Simulation summary

Q: What does PBEsol give for Ag substituting for Cu in VAu6Cu (Pmmm) (1 in 4)?
A: The unit-cell parameter a is 4.002 Å, the b is 4.026 Å, the c-axis lattice parameter is 8.088 Å, the mean dopant–neighbour distance over the 12 closest atoms is 2.877 Å and the volume change per atom is 0.931 %.

Task: estimate the r2SCAN result for W substituting for Sc (8-fold site) in Sc3NiC4 (Immm) (1 in 12).
Answer: unit-cell parameter a 3.409 Å, b 4.371 Å, c-axis lattice parameter 11.76 Å, mean dopant–neighbour distance over the 8 closest atoms 2.315 Å and volume change per atom -1.326 %

Task: estimate the r2SCAN+rVV10 result for Sn on the Ru site in ruthenium(III) iodide (P-31m) (1 out of 6).
Answer: unit-cell parameter a 6.921 Å, c-axis lattice parameter 6.555 Å, mean dopant–neighbour distance over the 6 closest atoms 2.898 Å and volume change per atom 4.844 %

Task: estimate the r2SCAN+D3(BJ) result for Zr2Sn3S10 (zirconium tin sulfide) (P-3m1).
Answer: unit-cell parameter a 3.664 Å and c-axis lattice parameter 29.52 Å

Q: What does PBEsol give for Fe3Co2Pt3Ni4 intermetallic (Pm)?
A: The unit-cell parameter a is 5.163 Å, the b is 3.600 Å and the c-axis lattice parameter is 8.137 Å.

Q: What does r2SCAN give for S on the Se site (site 6 of 6) in ordered Mg0.375Cd0.625Se (Pm) (1 out of 16)?
A: The unit-cell parameter a is 6.962 Å, the b is 8.563 Å, the c-axis lattice parameter is 7.410 Å, the mean dopant–neighbour distance over the 4 closest atoms is 2.502 Å and the volume change per atom is -0.886 %.

Q: What does r2SCAN give for Si on the C site in CN2Ta3 (P-6m2) (x_Si = 12.5%)?
A: The unit-cell parameter a is 2.989 Å, the c-axis lattice parameter is 17.41 Å, the mean dopant–neighbour distance over the 6 closest atoms is 2.386 Å and the volume change per atom is 2.080 %.

Q: What does r2SCAN give for Sc2Ni4GaGe3 (scandium nickel gallium germanide) (P-4m2)?
A: The unit-cell parameter a is 3.865 Å and the c-axis lattice parameter is 9.857 Å.

Q: What does r2SCAN give for As substituting for Ga in Mn2CoGa (F-43m) (1 in 8)?
A: The unit-cell parameter a is 5.910 Å, the mean dopant–neighbour distance over the 8 closest atoms is 2.542 Å and the volume change per atom is 0.892 %.

Q: What does r2SCAN give for Si substituting for N (site 3 of 4) in Y6ScInN8 (P2/m) (1 in 16)?
A: The unit-cell parameter a is 6.076 Å, the b is 3.470 Å, the c-axis lattice parameter is 11.27 Å, the mean dopant–neighbour distance over the 6 closest atoms is 2.613 Å and the volume change per atom is 4.766 %.

Q: What does r2SCAN give for Al on the Co site in WCo intermetallic (P6_3/mmc) (1 out of 18)?
A: The unit-cell parameter a is 4.804 Å, the c-axis lattice parameter is 7.779 Å, the mean dopant–neighbour distance over the 12 closest atoms is 2.631 Å and the volume change per atom is 0.724 %.

Task: estimate the r2SCAN result for Li on the Cd site in ordered Cd0.5Hg0.5Se0.5Te0.5 (R3m) (x_Li = 25%).
Answer: unit-cell parameter a 4.434 Å, c-axis lattice parameter 22.06 Å, mean dopant–neighbour distance over the 4 closest atoms 2.634 Å and volume change per atom -3.129 %